Computed values

With GGA-PBEsol, we obtain for the (10-10) surface of HfRhAs (P-62m) (11.4 Å film) a surface energy σ of 2.15 J/m^2. With HSE12, we obtain for AgTi2Zr3 (P4/mmm, No. 123) a computed energy band gap of 0.00 eV. With r2SCAN+rVV10, we obtain for Sn substituting for Bi in K2ScBiTe4 (P2/m) (1 in 4) (remark: doubtful: the moment doesn't fit the electron count, so bands are partly filled on this k-mesh) a M_tot per cell of 0.660 μ_B and a maximum local spin moment of 0.101 μ_B. With r2SCAN+D3(BJ)-ATM, we obtain for Sr substituting for La in LaScB2O6 (R-3) (1 in 4) a M_tot per cell of 0.996 μ_B and a maximum local spin moment of 0.058 μ_B. Calculations on the β-BaF6Zr(110) surface (9.5 Å thick film) with HSE06 hybrid DFT yield an average nearest-neighbor distance of 2.131 Å, a z_max − z_min of the slab's atomic positions of 8.747 Å and a minimum distance between any two atoms of 2.005 Å. With HSE06 hybrid DFT, we obtain for Na replacing K (Na_K) (18-fold site) in K2O2Pd (Cmc2_1, No. 36) (site fraction 1/12) a computed maximum bandgap in the neighbourhood of the Fermi energy of 3.276 eV and a computed energy gap between occupied and unoccupied states of 3.276 eV. With r2SCAN meta-GGA, we obtain for a Sb substitutional (Sb_Al) in Al (I4/mmm, No. 139) (site fraction 1/36) a substitution energy of 1.27 eV. With HSE06 hybrid DFT, we obtain for RhTa3Zr5 (Imm2, No. 44) a computed energy band gap of 0.00 eV. With HSE06 hybrid DFT, we obtain for the CdSeTe4Zn4(100) surface (Imm2, No. 44) (6.4 Å thick film) an average nearest-neighbor distance of 2.561 Å, a z_max − z_min of the slab's atomic positions of 4.669 Å and a minimum distance between any two atoms of 2.397 Å. Calculations on Au replacing Sn (Au_Sn) in stannite Cu2HgSnTe4 (site fraction 1/4) with GGA-PBEsol yield a substitution energy of 0.84 eV. With GGA-PBEsol, we obtain for Al replacing Cd (Al_Cd) in AgCdInSe3 (Cm, No. 8) (site fraction 1/6) (remark: doubtful) a substitution energy of -0.14 eV. Calculations on a thin film exposing the (10-10) face of CrPPd (about 11 Å thick, with manganese in place of the outermost chromium) with HSE06 hybrid DFT yield a WF of 4.03 eV. Calculations on a neutral Mo vacancy (V_Mo) in MoPdPt6 (P4/mmm, No. 123) (32-atom supercell) with GGA-PBEsol yield an electronic density of states near the Fermi level (within about 0.4 eV) of 1.052 states/eV per atom. Calculations on a neutral Al vacancy (V_Al) (site 6 of 6) in Al6As3P2Sb (Pmm2, No. 25) (24-atom supercell) with r2SCAN meta-GGA (remark: doubtful) yield a M_tot per cell of 0.000 μ_B and a maximum local spin moment of 0.000 μ_B. Calculations on I replacing Te (I_Te) (3-fold site) in FeRuTe4 (P2/m, No. 10) (site fraction 1/16) with r2SCAN meta-GGA yield a M_tot per cell of 1 μ_B and a maximum local spin moment of 0.377 μ_B. With r2SCAN meta-GGA, we obtain for the Te(110) surface (Pm-3m, No. 221) (8.9 Å thick film) an average nearest-neighbor distance of 3.135 Å, a z_max − z_min of the slab's atomic positions of 6.567 Å and a minimum distance between any two atoms of 3.115 Å. Calculations on the (010) surface of Hg2Zn2STe3 (Cm) (6.5 Å film) with r2SCAN meta-GGA yield a conduction band minimum below the vacuum level of 3.91 eV. With DFT-LDA, we obtain for Ta replacing Pb (Ta_Pb) in massicot (OPb) (site fraction 1/16) (remark: doubtful: it includes the strain energy of another functional's geometry) a substitution energy of -0.61 eV. Calculations on Mn substituting for Ni in SrNi2Zn3 (P6/mmm) (1 in 12) with r2SCAN+rVV10 yield an electronic density of states near the Fermi level (within about 0.4 eV) of 0.502 states/eV per atom, a spin polarisation in the vicinity of the Fermi level of -5.99 %, a M_tot per cell of 3.313 μ_B and a maximum local spin moment of 3.909 μ_B. Calculations on S replacing Cl (S_Cl) in LiH3N3C3O3Cl (R3m, No. 160) (site fraction 1/4) with HSE06 hybrid DFT yield a unit cell dimension a of 7.726 Å, a lattice constant c of 10.20 Å, a mean dopant–neighbour distance over the 3 closest atoms of 2.097 Å and a per-atom volume change ΔV/V0 of 1.895 %. With BEEF-vdW, we obtain for the AuBaScTe3(110) surface (Cmcm, No. 63) (12.5 Å thick film) (remark: doubtful: the cells may differ in a second way, such as a distortion that only some of them made, so their differences needn't come from the stated change) a conduction band minimum below the vacuum level of 4.09 eV. With GGA-PBEsol, we obtain for the matlockite-type BaFI(100) surface (9.2 Å thick film) an average nearest-neighbor distance of 2.875 Å, a z_max − z_min of the slab's atomic positions of 7.295 Å and a minimum distance between any two atoms of 2.544 Å. Calculations on the (11-20) surface of HfZrAsP (R3m) (3.7 Å film) with N12 yield a computed energy band gap of 0.00 eV. With GGA-PBEsol, we obtain for a neutral Nb vacancy (V_Nb) (next to 4 C) in AlCNNb (P3m1, No. 156) (36-site supercell, all Δμ = 0 relative to the elemental phases) a defect formation energy of 6.22 eV.